DFT results

| Crystal | Space group | Case | Theory | Remark | Result |
|---|---|---|---|---|---|
| α-cristobalite SiO2(101) with 4.9 single silanols per nm² | - | gain peak (mostly the antisymmetric N-C stretch of CH3 bonded to N) in the infrared difference spectrum (after less before, reacting groups only, field normal to the surface, 20 cm-1 line width) of the step Hf-O-H* + Zr(NMe2)4 → Hf-O-Zr(NMe2)3* + HNMe2 (earlier: HfCl4 binds at O-H and loses Cl as HCl, then H2O replaces the grafted group's Cl with OH, releasing HCl (three times)), 1.6 nm² cell | r2SCAN+rVV10 | such values missed their lab check in r2SCAN+rVV10; the product may have lower forms | band position (harmonic approximation) 1179 cm^-1 |
| amorphous In-Ga-Zn-O (In:Ga:Zn = 10:1:1) | - | In atom (bonded to 5 O; 3.05 Å from the defect) at an O vacancy holding two H (charge 0; as two H on metals; the missing O was bonded to 3 In and 1 Ga; nearest metals Ga at 1.8 Å, In at 2.3 Å, In at 2.4 Å, In at 2.5 Å and In at 3.6 Å) | HSE06 on r2SCAN geometries | such values missed their lab check, which had only other elements; a learned potential made the glass; includes a lasting rearrangement of the glass | ¹¹⁵In quadrupolar coupling constant C_Q 201 MHz |
| zinc blende ZnS | #216 | P$_{\mathrm{S}}$, charge 0, D2d but nearly Td symmetry, local vibrational mode: the only one, 2-fold degenerate, in a phonon gap | RPBE at r2SCAN's lattice | its lab check passed, but had no case like this; the cell may be too small; may depend on the cell's size and k-points | harmonic wavenumber ν̃ 264 cm^-1 |
| SnSe$_2$ under ZrSSe (S-Zr-Se from the bottom), AbC CaB-stacked bilayer | - | anion positions in capital letters, lowest plane first, strained to remove the lattice mismatch | rev-vdW-DF2 | not checked against measurements; sensitive to the choice of valence shells | E − E(AbC AbC) 73.95 meV per unit cell; interlayer distance between facing atomic planes 3.566 Å |
| reaction Rh(EtCp)(chd)* → Rh(cyclo[CH2CHCHCHCHCH])(EtCp)* + H* on Rh(111) precovered with 5.7 NH per nm² | - | 1.57 nm² cell, chd: 1,3-cyclohexadiene | harmonic transition-state theory on RPBE//rev-vdW-DF2 | may be too fast, as any rise to the separated fragments isn't counted | decadic logarithm of the reactive sticking coefficient at 300 °C in the absence of blocking by the layer -20.7 |
| prereaction complex for the ligand exchange TiH$_3$Cl(g) + BH$_3$(g) → TiH$_4$(g) + BH$_2$Cl(g) | - | multiplicity = 1 | ωB97M-V//ωB97X-D3(BJ) | not checked against measurements | relative enthalpy ΔH at 298 K (isolated reactants taken as zero) -231.8 kJ/mol |
| a-In$_2$O$_3$ | - | O atom (bonded to 4 In; 2.91 Å from the defect) at an O vacancy holding two H (charge +2; as one H on metal and a hydroxyl; the missing O was bonded to 3 In; nearest metals In at 2.2 Å, In at 2.3 Å, In at 2.4 Å, In at 3.2 Å and In at 3.2 Å) | r2SCAN | such values missed their lab check; a learned potential made the glass | electric quadrupole coupling constant C_Q of the O-17 nucleus -1.08 MHz; quadrupolar asymmetry parameter η$_Q$ 0.72 |
| monoclinic ZrO$_2$ | - | (F$_{\mathrm{O}}$ + Sr$_{\mathrm{Zr}}$) complex, global-minimum configuration found for each charge state | HSE06 | not checked against measurements | minimum principal component of the elastic dipole tensor, charge state -1, Fermi level at the valence band maximum (positive for expansion) 11.4 eV; intermediate principal value of the elastic dipole tensor (positive = expansive) for charge state -1, Fermi level at the VBM 15.7 eV; largest elastic dipole eigenvalue at charge -1, Fermi energy at the valence-band maximum (positive if the lattice expands) 23.1 eV |
| decomposition of CH$_2$CCC* to CHCCC* and H* on the Sc/Si-terminated (010) surface of ScSi indexed with c < a < b | - | - | RPBE//rev-vdW-DF2 | not checked against measurements | energy change of the surface reaction, each species adsorbed on its own 0.35 eV |
| aqueous scission of the Si-Si bond in Si(OH)-Si by OH⁻ together with N(CH$_3$)$_4$⁺ at the corner of a 10-atom silicon cage terminated with H, a cluster model of Si (111) | - | extra explicit H2O: 3, etchant: 1 mol/L, preassociated, pathway: direct, no adduct | ωB97M-V/SMD//B3LYP-D4 | this method missed its lab check | electronic energy of the pre-reaction complex with respect to the separated reactants -93.3 kJ/mol; electronic energy of the first transition state relative to the separated reactants (Si-O forms, Si-Si breaks and H transfer) -21.5 kJ/mol; electronic energy of the reaction intermediate (bond broken, new group bound to the centre) relative to the isolated reactants -67.7 kJ/mol; ΔE(TS2, H transfer) relative to separated reactants -46.8 kJ/mol; electronic energy of the post-reactive complex measured from the reactants at infinite separation -160.4 kJ/mol |
| MoO$_2$Cl$_2$(ads) → MoOCl$_2$(ads) + O(ads) on Mo(321) at a B precoverage of 16.2 nm⁻² | - | slab area 1.11 × 10⁻¹⁴ cm² per cell | RPBE//rev-vdW-DF2 | the search may have missed a lower arrangement of the layer | transition-state energy relative to the gas-phase reactant -0.49 eV; transition-state energy relative to that on the clean surface, both referenced to the gas phase 3.36 eV |
| added oxygen atom in amorphous Ni$_{50}$Ta$_{50}$ | - | in a single cell, at the most stable site, nearest Ta atoms at 2.13, 2.21, 2.22, 2.25, 2.25, 2.27 Å, bare DFT energy without ZPE | RPBE on rescaled r2SCAN geometries | not checked against measurements; a learned potential made the glass | dissolution energy per atom from gaseous triplet O$_2$ at the most stable site -3.12 eV |